Simulation summary

crystal  symmetry  case  functional  remark  result  lab value
V$_{2}$Mn  No. 139  -  GGA-PBEsol  -  density of states within about 0.2 eV of the Fermi level 0.479 states/eV per atom; mean Fermi velocity 5.267 10⁵ m/s  -
RaAg2Cl6  Immm  -  vdW-DF-cx  -  density of states within about 0.2 eV of the Fermi level 0.435 states/eV per atom  -
AgCuAl$_{4}$  No. 123  -  r²SCAN  -  density of states within about 0.2 eV of the Fermi level 0.240 states/eV per atom  -
NbTiWSi$_{6}$  No. 3  -  SCAN  -  density of states within about 0.2 eV of the Fermi level 0.328 states/eV per atom  -
ordered Ta$_{0.5}$Nb$_{0.5}$As$_{0.5}$P$_{0.5}$  No. 25  (001) in-plane biaxial strain of -2%  HSE12s  -  density of states within about 0.2 eV of the Fermi level 0.104 states/eV per atom; energy relative to the unstrained cell 16.69 meV/atom; mean in-plane stress, positive in tension -8.145 GPa  -
Lu2PtO2  I4/mmm  -  HSE  doubtful  density of states within about 0.2 eV of the Fermi level 0.058 states/eV per atom  -
Zr$_{2}$LiAu  No. 123  in the unit cell of Zr$_{2}$PdAu  LDA  -  density of states within about 0.2 eV of the Fermi level 1.020 states/eV per atom; mean Fermi velocity 3.929 10⁵ m/s  -
YCoAl$_{2}$  No. 63  -  HSE  -  density of states within about 0.2 eV of the Fermi level 0.518 states/eV per atom  -
LaZnGa  No. 44  -  N12  -  density of states within about 0.2 eV of the Fermi level 0.535 states/eV per atom  -
tetragonal Mn$_{3}$Ga  -  under uniaxial strain of -1% in the [001] direction  WC  -  density of states within about 0.2 eV of the Fermi level 0.777 states/eV per atom; mean Fermi velocity 2.881 10⁵ m/s; spin polarisation near the Fermi level -54.92 %; largest spin moment on one atom 2.974 μB  unstrained Mn3Ga (D0_22, I4/mmm): ordered moment = 3.29 μB (for Mn, 2b site, total magnitude, tilted 21 deg from c-axis, neutron diffraction)
Ti$_{2}$CuAl  No. 38  in the unit cell of Sc$_{2}$CuAl  HSE  -  density of states within about 0.2 eV of the Fermi level 0.923 states/eV per atom; mean Fermi velocity 2.799 10⁵ m/s  -
LiCu$_{6}$In  No. 187  -  r²SCAN-L  -  density of states within about 0.2 eV of the Fermi level 0.228 states/eV per atom  -
211 MAX phase V$_{2}$AlC  -  (11-20) in-plane biaxial strain of -0.5%  LDA  -  density of states within about 0.2 eV of the Fermi level 0.535 states/eV per atom; energy relative to the unstrained cell 0.798 meV/atom; mean in-plane stress, positive in tension -2.183 GPa  -
NiAg$_{2}$In$_{4}$  No. 166  -  r²SCAN  -  density of states within about 0.2 eV of the Fermi level 0.416 states/eV per atom  -
Ti$_{5}$MoCo$_{4}$  No. 123  (110) in-plane biaxial strain of -1.5%  r²SCAN+rVV10  -  density of states within about 0.2 eV of the Fermi level 0.934 states/eV per atom; energy relative to the unstrained cell 5.249 meV/atom; mean in-plane stress, positive in tension -4.506 GPa  -
ZrWTi$_{2}$Si$_{4}$  No. 6  -  HISS  -  density of states within about 0.2 eV of the Fermi level 0.354 states/eV per atom  -